- Mn<sub>2</sub>Fe<sub>2</sub>Ni<sub>3</sub> (I4mm, tetragonal), Cu substitutional on Ni (next to 4 Mn and 8 Ni), 16.7% Cu: PBEsol (remark: doubtful) mean density of states in a window of roughly ±0.4 eV centred on E<sub>F</sub> 1.187 states/eV per atom, spin polarization near E<sub>F</sub> 10.01 %, total magnetization of the cell 9.961 Bohr magnetons, highest spin magnetic moment among all atomic sites 2.474 Bohr magnetons